Calculated properties

monoclinic hafnium oxide, Y(Hf)–Ta(Hf), charge -1, spin 1/2, about C1 symmetry, nucleus: Hf with 7 O at 2.04 to 2.24 Å, 3.41 Å from the atom with the most spin by HSE06 → net spin within the atom's Voronoi cell 0.008 electrons, N_s↑ − N_s↓ in the atom's PAW sphere 0.001 electrons, d-orbital spin population in the atom's PAW sphere 0.007 electrons
the aqueous cleavage of the Si-C bond of SiF3-CH2Cl (a cluster model of a low-k film, as made or after a plasma) by acid hydrolysis with H3O⁺, 3 further explicit waters, etchant at 1 mol/L, associative path by B3LYP-D4/C-PCM (remark: this method missed its lab check; probably too high, as the hydronium must stay beside the bond) → free-energy increase ΔG at 25 °C between the two states identified by ωB97M-V as setting the barrier 187.0 kJ mol⁻¹
anatase titanium dioxide (space group #141), Y(Ti) center, charge 0, spin 1/2, about C2v symmetry, nucleus: O with 3 Ti at 1.91 to 2.00 Å, 2.67 Å from the atom with the most spin, mean of 4 alike by HSE06 (remark: a lower, rearranged state exists; the sign means little, as η is near 1) → e²qQ/h for ¹⁷O 1.18 MHz, electric field gradient asymmetry parameter 1
Sn_Mg-doped MgZnO2 (Pmc2_1, 3.12% of Mg sites, 6.6×10^20 cm^-3), ordered alloy, neutral dopants in a periodic supercell, undoped r2SCAN lattice parameters, without SOC by TASK on r2SCAN geometries (remark: not checked against measurements) → v_doped/v_undoped (conduction band velocity, supercell folding corrected, at the filling level for one electron per dopant) 0.90, unfolded conduction-band spectral weight at the Fermi level expected for one electron per dopant 85 %, relative Sn weight in conduction-band states at the one-electron-per-dopant filling level 3.3 %, host CB weight on the substitution site before doping (at E_F for one electron per dopant) 0.3 %
polar orthorhombic ZrO2 (space group 29) with cation-site Y at 12.5% and compensating O vacancies on 3.12% of the O sublattice, Zr28Y4O62 SQS (one configuration), (001) film strained biaxially by 0%, collective polarization reversal, o-t-o path by r2SCAN+rVV10 (remark: not checked against measurements; a more distorted form of the stress-free polar phase is lower; the tetragonal structure is distorted; the reversed state isn't stable) → barrier to reach the tetragonal phase 8.1 meV per formula unit
amorphous InGaZnO4 with 6.9 OH groups/nm², C atom (in C6H14O2Ti; bonded to H, O and 2 C; one of 2 alike) of the adsorbed product of the step O-H* + O-Ti(OiPr)3* → (O)2Ti(OiPr)2* + iPrOH (earlier: Ti(OiPr)4 binds at O-H and loses OiPr as iPrOH), adsorbate coverage of 0.86 per nm² by r2SCAN ΔSCF on r2SCAN+rVV10 geometries (remark: its lab check passed, but had no case like this; one small patch, and a learned potential made the glass; the surface is metastable, as it has a lower form; the product may have lower forms) → C 1s core-level binding energy (CLBE, from the surface's pre-adsorption vacuum level, aligned to one measured peak) 291.28 eV
cubic indium phosphide (space group #216), Ni(In) center, spin-polarized, total moment 3 μB at charge state 0 and 2 μB at charge state -1 by DD-r2SCAN (remark: such barriers missed their lab check, and real ones can be far lower) → Marcus barrier for conduction-band electron capture by the 0 charge state 1.30 eV, Marcus barrier height for hole trapping at the defect with charge -1 0.05 eV
alpha-alumina (space group #167), Ni(i) center, charge +1, spin 1/2, about Ci symmetry, nucleus: O with 4 Al at 1.87 to 2.04 Å and 1 Ni at 2.13 Å, 2.13 Å from the atom with the most spin, mean of 2 alike by HSE06 → smallest-magnitude principal value of the ¹⁷O hyperfine tensor 4.96 MHz, oxygen-17 hyperfine interaction tensor eigenvalue with the middle absolute value 6.96 MHz, oxygen-17 hyperfine interaction tensor eigenvalue farthest from zero 7.34 MHz, core contribution to the ¹⁷O Fermi contact term -0.42 MHz
gaseous Ir(thd)(CO), name: carbonyl(2,2,6,6-tetramethyl-3,5-heptanedionato)iridium by binary-encounter-Bethe (BEB) theory on G0W0 levels//ωB97X-D3(BJ) (remark: not checked against measurements) → total electron-impact ionization cross section at 8 eV 0.164 Å², total electron-impact ionization cross section at 10 eV 1.39 Å², total electron-impact ionization cross section at 12 eV 3.03 Å², total electron-impact ionization cross section at 15 eV 7.16 Å², total electron-impact ionization cross section at 20 eV 16.5 Å², total electron-impact ionization cross section at 30 eV 30.0 Å²
wurtzite aluminum nitride (space group #186), Li(Al)–Li(Al), charge -1, spin 1/2, about C1 symmetry, nucleus: N with 1 N at 1.40 Å, 1 Li at 1.95 Å and 2 Al at 1.95 Å, with the most spin by r2SCAN on HSE06 geometries (remark: the ground state is unsure; in a test radical the isotropic part was over 25% off the all-electron value) → isotropic hyperfine parameter A_iso of ¹⁴N 29.7 MHz, ¹⁴N dipolar HFCC A_dip (A∥ = A_iso + 2A_dip) 23.4 MHz
indium zinc oxide (amorphous, 1 In per 1 Zn), O atom (bonded to 2 In and 2 Zn; 2.92 Å from the defect) at an O vacancy (charge 0; the missing O was bonded to 3 In and 1 Zn; nearest metals Zn at 1.6 Å, In at 2.0 Å, In at 2.0 Å, In at 2.9 Å and In at 3.1 Å) by LAK on r2SCAN geometries (remark: such values missed their lab check; a learned potential made the glass) → ¹⁷O quadrupolar coupling constant C_Q 5.10 MHz
regular Si–O bond near the SiO2/Si0.75Ge0.25(001) interface, with the Si0.75Ge0.25 strained to Si, 0.8 Å into the amorphous SiO2 from interface 1, total charge 0, reaction: among the atoms of Si-O + HCl, a step that breaks Cl-H and forms Si-Cl and O-H by r²SCAN (remark: one path at one site in one model; not checked against measurements) → reaction energy 1.24 eV
reaction Al(CH3)Br* → AlBr* + CH3* on Al-terminated D0₂₃-ZrAl3(110) by rev-vdW-DF2 (remark: this method puts whole depositions too far uphill) → reaction energy at infinite separation of the adsorbed species 0.43 eV
hydroxylated monoclinic ZrO2(-111), with 2.3 terminal OH, 2.3 bridging OH and 2.3 H2O per nm², N atom (in C9H24HfN3; bonded to 2 C and Hf, and to Zr of the surface) of the adsorbed product of the step O-H* + Hf(NEtMe)4 → O-Hf(NEtMe)3* + HNEtMe, coverage 0.75 per nm² by PBEsol ΔSCF on r2SCAN+rVV10 geometries (remark: its lab check passed, but had no case like this; the product may have lower forms) → N 1s core-level binding energy (CLBE, from the surface's pre-adsorption vacuum level, aligned to one measured peak) 402.64 eV
gaseous SiH3(dmp), name: (3-dimethylaminopropyl)silane by G0W0@ωB97X-D3(BJ)//ωB97X-D3(BJ) → binding energy of occupied level 1, counted from the highest, with levels of like energy grouped 8.7 eV, binding energy of occupied level 2, counted from the highest, with levels of like energy grouped 10.7 eV, binding energy of occupied level 3, counted from the highest, with levels of like energy grouped 11.4 eV, binding energy of occupied level 4, counted from the highest, with levels of like energy grouped 11.7 eV, binding energy of occupied level 5, counted from the highest, with levels of like energy grouped 12.2 eV, binding energy of occupied level 6, counted from the highest, with levels of like energy grouped 12.5 eV
a-In-Sn-Zn-O (In:Sn:Zn = 1:1:1) containing an H_i defect, mean over O sites whose first shell is 1 In + 3 Zn by r²SCAN (remark: a learned potential made the glass; not checked against measurements) → relative energy with respect to the average oxygen site, charge +1 -0.21 eV
a-In–Ga–Zn–O with cation ratio In:Ga:Zn = 1:4:1, Zn atom (bonded to 5 O; 2.80 Å from the defect) at interstitial H (charge -1; as H on metal; nearest metals Ga at 1.6 Å, Ga at 1.8 Å, Zn at 2.8 Å, Ga at 3.1 Å and In at 3.2 Å) by r²SCAN (remark: such values missed their lab check; a learned potential made the glass; usually not the lowest form at this charge) → electric quadrupole interaction constant C_Q(⁶⁷Zn) 14.6 MHz, quadrupolar asymmetry parameter η_Q 0.88
polar orthorhombic ZrO2 (space group 29) with cation-site Sc at 12.5% and compensating O vacancies on 3.12% of the O sublattice, (001)-oriented film at +2% epitaxial strain, biaxial, one Zr28Sc4O62 special quasirandom structure, uniform switching in which polar layers become spacers and vice versa by r²SCAN (remark: the same calculation in r2SCAN+rVV10 missed its lab check; the polar phase is strongly distorted; real films switch at far lower fields) → intrinsic E_c from the steepest slope of the path (forward) 4.1 MV/cm, intrinsic coercive field for backward switching, from the steepest slope of the energy path 1.9 MV/cm
elementary step CH3CH(CH3)OH* → CH3CH(CH3)O* + H* on N(CH3)2-covered Mo(110) with 4.5 preadsorbed N(CH3)2 per nm², periodic surface cell of 1.12 square nanometres by r2SCAN+rVV10//rev-vdW-DF2 (remark: the same calculation in rev-vdW-DF2 missed its lab check on clean surfaces' barriers; the layer rearranges into a higher form than its reference, and a lower one may exist; it binds differently on the clean surface) → ΔE_TS relative to the clean surface (gas-phase reference for both) 0.85 eV
regular Si-Si bond with added H and Cl near the interface of Si4O5N2 on Si(001), at a depth of 1.0 Å in the Si from interface 1 by r²SCAN (remark: one site in one model; shallow levels aren't counted; the defect moves or rebonds away from this site) → charge state stable for all Fermi levels in the Si band gap 0.00 e
unmodified tantalum (110), ordered monolayer of the alkyne C6H10 (R-C≡CH → RCC* + ½ H2, R = butyl), grafting density 3.72 molecules/nm², 2 per simulation cell by rev-vdW-DF2 (remark: not checked against measurements) → per-molecule reaction energy ΔE_r (from the uncoated surface and gaseous reactant, ΔE_r < 0 favorable) -4.20 eV, energy change per unit area on reaction of the gas with the uncoated surface (negative if energy is released) -15.7 eV/nm², WF of the uncoated surface 4.99 eV
gaseous ZrF4(C2H4), name: (ethylene)tetrafluorozirconium by binary-encounter-Bethe (BEB) theory on G0W0 levels//ωB97X-D3(BJ) (remark: not checked against measurements) → Maxwellian EII rate coefficient at kT_e = 2 eV 7.4e-17 m³/s, Maxwellian EII rate coefficient at kT_e = 3 eV 9.9e-16 m³/s, Maxwellian EII rate coefficient at kT_e = 5 eV 9.5e-15 m³/s, Maxwellian EII rate coefficient at kT_e = 10 eV 6.6e-14 m³/s
amorphous In-Ga oxide (In:Ga = 1:2), O vacancy holding one H (charge 0; as H on metal; the missing O was bonded to 2 In and 2 Ga; nearest metals Ga at 1.7 Å, Ga at 2.3 Å, In at 2.4 Å, In at 2.6 Å and Ga at 3.6 Å) by LAK on r2SCAN geometries (remark: not checked against measurements; a learned potential made the glass; it may ionize in a larger cell; this form is never the stable one in HSE06) → rms width of the whole ESR spectrum from In, Ga and H hyperfine coupling 130.1 mT, standard deviation of the full EPR spectrum due to In, Ga and H hyperfine splittings excluding the largest-contributing nucleus 20.0 mT, spin-density participation ratio normalised to a cell of about 180 atoms 0.029
polar orthorhombic (Pca21) ZrO2 with S on 1.56% of the anion sites, stress-free, Zr32O63S cell, uniform polarization reversal through the tetragonal structure by HSE06 on r2SCAN+rVV10 geometries (remark: not checked against measurements; probably an upper bound) → barrier height for polarization switching 50.7 meV per formula unit
indium gallium oxide (amorphous, 1 In per 5 Ga), O atom (bonded to 3 Ga; 2.55 Å from the defect) at an O vacancy with one H 2.8 Å away (charge -1; as H on metal; the missing O was bonded to 3 Ga; the metals nearest to the vacant site are Ga at 1.5 Å, Ga at 1.7 Å, Ga at 2.2 Å, Ga at 3.2 Å and Ga at 3.3 Å) by HSE06 on r2SCAN geometries (remark: such values missed their lab check; a learned potential made the glass; metals trap two of the electrons, and in HSE06 such forms are almost never as stable as charge +1) → ¹⁷O quadrupolar coupling constant C_Q 5.28 MHz
gaseous SiMe2(SMe), name: (methanethiolato)dimethylsilicon by binary-encounter-Bethe (BEB) theory on G0W0 levels//ωB97X-D3(BJ) (remark: not checked against measurements) → total electron-impact ionization cross section at 50 eV 17.3 Å², total electron-impact ionization cross section at 70 eV 17.6 Å², total electron-impact ionization cross section at 100 eV 16.6 Å², total electron-impact ionization cross section at 200 eV 12.6 Å², total electron-impact ionization cross section at 500 eV 7.10 Å², total electron-impact ionization cross section at 1000 eV 4.23 Å²
the gas-phase protolysis Ta(NH2)2I3 + NH3 → Ta(NH2)3I2 + HI by CCSD(T)//ωB97X-D3(BJ) (remark: the same calculation in ωB97M-V missed its lab check on transition metals' reaction enthalpies) → enthalpy change from reactants to products at 298 K 40.8 kJ mol⁻¹
alpha-gallium nitride, v(N)–In(Ga), charge +2, spin 1/2, about Cs symmetry, nucleus: Ga with 4 N at 1.92 to 1.95 Å, 3.22 Å from the atom with the most spin by PBEsol on HSE06 geometries → ⁶⁹Ga quadrupolar coupling constant C_Q 8.91 MHz, net spin within the atom's Voronoi cell 0.003 electrons
the transition state of the gas-phase protolysis TaCl5 + PH3 → Ta(PH2)Cl4 + HCl, singlet path by ωB97X-D3(BJ) → bond-forming H···Cl distance 1.44 Å, Mayer bond order of the forming H-Cl bond 0.61
W-substitutional Sc in freestanding ML 2H-WSe2 by rev-vdW-DF2 (remark: such values missed their lab check) → (−/2−) level's depth below the conduction band minimum 0.06 eV
cyclo[CCHCHCHCH] adsorbed on Mo/N-terminated β-Mo2N(001) by rev-vdW-DF2 (remark: this method missed its lab check) → formation energy ΔE_f with respect to gaseous CH4 and H2 4.13 eV
gaseous NbF5(PMe3), name: pentafluoro(trimethylphosphine)niobium by r2SCAN-D4//ωB97X-D3(BJ) (remark: not checked against measurements) → IE_v 9.68 eV, adiabatic ionisation energy (cation relaxes to weakly associated fragments) 8.36 eV, EA_v 0.50 eV, EA_ad 1.13 eV, vertical photodetachment energy of the anion 1.63 eV